Calculated properties

compound  symmetry  case  theory  remark  result
Ge2SnS3  P-3m1  -  LDA  -  G$_{VRH}$ 47.64 GPa; Young's modulus (Voigt–Reuss–Hill average) 116.9 GPa; C$_{11}$ 129.5 GPa; C$_{12}$ 27.94 GPa; C$_{13}$ 53.29 GPa; C$_{33}$ 113.9 GPa
rhombohedral Ni$_3$PtCo$_2$  R$\bar{3}$m  -  EAM (force field)  -  lowest ω$_{opt}$(Γ) (< 0 if imaginary) 78.87 1/cm
trigonal TiMo$_2$S$_6$  P$\bar{3}$1m  keeping the Hf$_2$TiS$_6$ lattice  rev-vdW-DF2  -  density of states within about 0.2 eV of the Fermi energy 0.845 states/eV per atom; spin polarization around the Fermi energy -3.10 %; largest local magnetic moment (spin contribution) 0.098 Bohr magnetons
rhombohedral ZrTi$_2$CrN$_4$  R3m  -  r2SCAN  -  density of states within about 0.2 eV of the Fermi energy 0.302 states/eV per atom; spin polarization around the Fermi energy -17.45 %; largest local magnetic moment (spin contribution) 2.491 Bohr magnetons
Rb2KAs  P63/mmc  +1% biaxial strain in the (0001) plane  HSE06  -  strain perpendicular to the (0001) plane -0.440 %
spinel Ni$_2$GeO$_4$  -  -3% uniaxial deformation along [110]  MACE-MPA-0 (machine-learned potential)  -  E$_{strained}$ − E$_{unstrained}$ 7.056 meV atom⁻¹; applied uniaxial stress (σ > 0 for tension) -7.437 GPa
tetragonal Ir$_4$FeLa$_2$Ge$_3$  P$\bar{4}$m2  -  r2SCAN  not the ground state  atomic volume 18.5 Å³ per atom
tetragonal SnZn$_2$Se$_4$  I$\bar{4}$  -  evGW@r2SCAN  -  calculated band-gap energy 2.26 eV
tetragonal TaNa$_2$CsSe$_4$  I$\bar{4}$2m  keeping the CsNa$_2$VSe$_4$ lattice  r2SCAN  -  G$_{VRH}$ 7.00 GPa; Young's modulus (Voigt–Reuss–Hill average) 19.16 GPa; C$_{11}$ 46.92 GPa; C$_{12}$ 22.75 GPa; C$_{13}$ 14.61 GPa
orthorhombic Bi$_2$Ti  Pnma  keeping the HfBi$_2$ lattice  LDA  -  density of states within about 0.4 eV of the Fermi energy 0.779 states/eV per atom
tetragonal Cu$_2$VGe  I4/mmm  -  PBEsol  -  mass density 8.168 g/cm³; mean nearest-neighbor separation 2.530 Å; lattice constant a 3.579 Å; c-axis lattice parameter 7.959 Å; mean bond length between the Cu site and its 12 nearest neighbours 2.627 Å
monoclinic Ga$_5$N$_2$As$_2$Sb  Cm  -  PET-MAD-S 1.6 (machine-learned potential)  -  lowest ω$_{opt}$(Γ) (< 0 if imaginary) 61.01 1/cm
tetragonal SnAg$_2$CaTe$_4$  I$\bar{4}$2m  -  mBJ  -  orientationally averaged effective hole mass (harmonic average) 0.557 mₑ
rhombohedral Co$_3$FeSc$_2$  R$\bar{3}$m  -  PBEsol+SOC  -  density of states within about 0.2 eV of the Fermi energy 1.072 states/eV per atom; largest local magnetic moment (spin contribution) 2.151 Bohr magnetons; magnitude of the largest atomic orbital magnetic moment 0.071 Bohr magnetons
tetragonal Ga$_3$Au$_5$  P4/mmm  -  HSE06  -  density of states within about 0.2 eV of the Fermi energy 0.258 states/eV per atom
orthorhombic Ga$_4$Ag$_3$PdSrBa  I2$_1$2$_1$2$_1$  +4.5% uniaxial deformation along [001]  r2SCAN  -  atomic volume 22.3 Å³ per atom
tetragonal BiMg$_2$I  P4/mmm  -  r2SCAN  -  density of states within about 0.2 eV of the Fermi energy 0.252 states/eV per atom; mean Fermi velocity ⟨v$_F$⟩ 5.006 10⁵ m/s; C$_{11}$ 44.17 GPa; C$_{12}$ 44.54 GPa; C$_{13}$ 20.07 GPa; C$_{33}$ 82.19 GPa
Pt6FeIr  P-3m1, no. 164  -  MACE-MPA-0 (machine-learned potential)  -  C$_{44}$ 44.15 GPa; Poisson's ratio (Hill) 0.368; longitudinal sound speed in the polycrystalline material 4.183 km s⁻¹; shear sound speed (polycrystalline) 1.913 km s⁻¹; Debye temperature (elastic) 259.2 K
beta-cristobalite SiO$_2$  I$\bar{4}$2d  under biaxial strain of +1.2% in the (100) plane  LDA  doubtful  orientationally averaged effective hole mass (harmonic average) 9.033 mₑ
HfZrO4  Cmmm  -  r2SCAN  -  orientationally averaged effective hole mass (harmonic average) 1.935 mₑ
trigonal Al$_2$NbZr$_3$C$_2$  P3m1  keeping the Zr$_3$NbIn$_2$C$_2$ lattice  MACE-MPA-0 (machine-learned potential)  -  G$_{VRH}$ 72.01 GPa; Young's modulus (Voigt–Reuss–Hill average) 174.2 GPa; C$_{11}$ 213.3 GPa; C$_{12}$ 62.27 GPa; C$_{13}$ 43.41 GPa; C$_{33}$ 180.6 GPa
monoclinic Al$_4$CdAs$_2$P$_2$S  Pm  under biaxial strain of +1.5% in the (001) plane  HSE06  -  lattice constant a 6.967 Å; b-axis lattice constant 4.023 Å; c-axis lattice parameter 16.38 Å; mass density 3.392 g/cm³; mean nearest-neighbor separation 2.401 Å; shortest bond length from As to its first coordination sphere 2.450 Å
monoclinic GeH$_4$  C2/c  -  r2SCAN+rVV10  -  mass density 2.132 g/cm³; mean nearest-neighbor separation 1.294 Å; c-axis lattice parameter 4.675 Å; lattice angle β of the conventional cell 97.02 degrees; minimum distance from Ge to any other atom 1.660 Å
Ti8Co7Ir  I4/mmm  -  PBEsol  -  atomic volume 13.0 Å³ per atom
monoclinic Nb$_5$Zr$_3$Si$_8$  Pm  -  PET-MAD-S 1.6 (machine-learned potential)  without LO-TO splitting  top zone-centre optical mode 458 1/cm
orthorhombic CuCo$_5$Nb$_6$  Immm  -  r2SCAN  -  density of states within about 0.4 eV of the Fermi energy 0.543 states/eV per atom; spin polarization around the Fermi energy 23.90 %; largest local magnetic moment (spin contribution) 1.667 Bohr magnetons
monoclinic InAlGaPdIr$_2$Ta$_3$  Pm  -1.5% uniaxial deformation along [001]  OFR2  -  density of states within about 0.2 eV of the Fermi energy 0.463 states/eV per atom
CrNiAl2  P4/mmm  -  r2SCAN  -  heat of formation -0.36 eV/atom
YBr3  P63/m  -  PBEsol  -  orientationally averaged effective hole mass (harmonic average) 1.123 mₑ
Hf2Fe2Ir2TlGa  P-4m2  -  PBEsol  -  density of states within about 0.4 eV of the Fermi energy 0.459 states/eV per atom
WMoS3Se  -  sheet, +1% uniaxial strain in its plane, at right angles to a shortest lattice vector  GFN1-xTB (tight binding)  -  conduction-band effective mass 0.50 mₑ
orthorhombic NbTiSi$_4$  F222  -3.6% strain along [010], no Poisson relaxation  r2SCAN  -  mean nearest-neighbor separation 2.529 Å; shortest bond length from Nb to its first coordination sphere 2.572 Å; maximum distance from Nb to its first-shell neighbors 2.726 Å